Computed values

When a neutral vanadium-on-gold antisite defect in tetragonal Nb$_{2}$VAu$_{2}$ [I4/mmm] (periodic cell with 25 atoms) is calculated with DFT-PBEsol, the density of states within about 0.4 eV of the Fermi energy is 0.861 states/eV per atom.